Formula  Space group  System  Theory  Remark  Result
gas-phase dissociation BF3(thf) → BF3 + THF  -  thf: tetrahydrofuran  ωB97M-V//ωB97X-D3(BJ)  not checked against measurements  bond dissociation energy at 0 K 0.73 eV
(2,4-dimethylpentadienyl)(ethylcyclopentadienyl)ruthenium adsorbed on dried amorphous SiO2, with strained, exposed Si and 1.4 free OH per nm²  -  not dissociated, surface concentration 0.69E14 cm-2  rev-vdW-DF2//r²SCAN+rVV10  the same calculation in r2SCAN+rVV10 missed its lab check; one small patch, and a learned potential made the glass; the surface is metastable, as it has a lower form  adsorption energy (negative if bound) -0.94 eV
isolated neutral H–Ga atom pair  -  energies in the center-of-mass system, collision at zero impact parameter, lowest state found  scalar-relativistic PBE0  not checked against measurements  distance of closest approach (at 1000 eV) 0.1628 Å; distance of closest approach (at 3000 eV) 0.0828 Å
single Mo adatom on a 2-ML pseudomorphic Pd film on Mo(110)  -  -  PBEsol  not checked against measurements; the search for paths was incomplete; a lower route may have been missed; a lower site may have been missed; the adatom is metastable, as it's lower once it enters or rearranges the surface; it may sink or react before it hops; the adatom is partly embedded, or the surface buckles under it; probably depends on the cell's size; the added element's arrangement is assumed  barrier for exchange with a surface atom 0.241 eV
an O vacancy holding two H in amorphous Ga-Zn oxide (Ga:Zn = 1:5)  -  mean over sites  HSE06 (relaxed in HSE06)  a learned potential made the glass; not checked against measurements; the RPA puts such levels lower in energy  transition level below conduction band (+2/0) -0.02 eV; transition level below conduction band (+2/0, after any downhill hop at each charge) 0.01 eV
Al-terminated NiAl(100) slab with I substituted at one Al site 2.9 Å below the surface  -  -  RPBE on rescaled rev-vdW-DF2 geometries  the same calculation in rev-vdW-DF2 missed its lab check on pure metals  segregation energy (from the like site 5.7 Å deep, negative if this site is favored) -0.33 eV
YRh2B2C  I4/mmm  r2SCAN lattice parameters and atomic positions  PBEsol + Boltzmann transport with a constant mean free path  not checked against measurements  transverse orbital magnetoresistance Δρ/ρ (averaged over three axes, with field times mean free path at 100 T nm) 0.92 %; transverse orbital magnetoresistance Δρ/ρ (averaged over three axes, with field times mean free path at 1000 T nm) 22 %; longitudinal orbital magnetoresistance Δρ/ρ (averaged over three axes, with field times mean free path at 100 T nm) 0.33 %; longitudinal orbital magnetoresistance Δρ/ρ (averaged over three axes, with field times mean free path at 1000 T nm) 8.8 %
SrCu4As2  R-3m  r2SCAN lattice parameters and atomic positions  PBEsol  -  mean Fermi velocity 5.44 ×10⁵ m/s
La-substituted wurtzite Al0.75Sc0.25N (16.7% cation-site substitution)  -  (0001) layer biaxially strained by +3%, one quasi-random Al28Sc12La8N48 structure, one polar domain  LDA  not checked against measurements  elastic constant C11 203 GPa; elastic constant C12 120 GPa; elastic constant C13 117 GPa; elastic constant C33 152 GPa; elastic constant C44 80 GPa
cassiterite (tin dioxide)  -  N-Ta pair (N_O–Ta_Sn), charge 0, atom: Ta with 1 N at 1.89 Å and 5 O at 2.01 to 2.15 Å, part of the defect  PBEsol ΔSCF on r²SCAN geometries  such values missed their lab check, which had only other elements; the frozen core may make Ta's shifts 10 to 20% too large  core-level Ta 4f binding-energy shift (relative to Ta on Sn's site at charge +1) -1.13 eV
m-phase HfO2 (P21/c) containing aluminum at 12.5% and niobium at 12.5% of all cations  -  0 GPa, Hf24Al4Nb4O64 quasirandom supercell, single configuration  r²SCAN+rVV10  -  mean static permittivity (at fixed strain) 19.1; lowest principal static permittivity (at fixed strain) 15.8; middle principal static permittivity (at fixed strain) 19.9; highest principal static permittivity (at fixed strain) 21.6
reaction TaH* → Ta* + H* on N-terminated ε-TaN(10-11)  -  -  rev-vdW-DF2  this method missed its lab check  activation barrier from the adsorbed reactant 0.66 eV
gas-phase ligand-exchange reaction HfF4 + Al(CH3)2Cl → HfClF3 + Al(CH3)2F  -  -  ωB97X-D3(BJ)  -  Hf-Cl distance (new bond in the first product) 2.34 Å; Hf-Cl Mayer bond order (new bond in the first product) 1.08; Hirshfeld charge on the Hf in the first product 0.96 e; Al-F distance (new bond in the second product) 1.67 Å; Al-F Mayer bond order (new bond in the second product) 1.06; Hirshfeld charge on the Al in the second product 0.65 e
adsorbate-free Cu(111) surface  -  ordered monolayer of C6H6O (R-OH → RO* + ½ H2, R = phenyl), 3.64 molecules/nm², 1 per cell  optB88-vdW on rev-vdW-DF2 geometries  not checked against measurements  reaction energy per molecule (from the uncoated surface and the gas, negative if favourable) -0.65 eV
amorphous 5:1:3 indium-gallium-zinc oxide  -  O atom (neighbours Ga at 1.83 Å (which has 4 O), In at 2.03 Å (5 O), In at 2.15 Å (6 O)), defect-free quenched configuration #3  LAK ΔSCF on r²SCAN geometries  not checked against measurements; a learned potential made the glass  core-level O 1s binding-energy shift (relative to its element's mean in the defect-free film) -0.15 eV
CHCHO adsorbed on Ru(0001)  -  -  rev-vdW-DF2  -  net Bader charge on the adsorbate -0.64 e; work function change on adsorption (one adsorbate per 1.02 nm²) -0.36 eV; highest harmonic wavenumber of the adsorbate 2940 cm-1